Compound, Symmetry, Case, Theory, Cell volume per atom [Å3/atom]
CSe2, R-3c, at 1 GPa, PET-OMAD-S+D3(BJ) (machine-learned potential), 23
Cs2U2O7, C2/m, +1.5% biaxial strain in the (001) plane, r2SCAN+D3(BJ), 20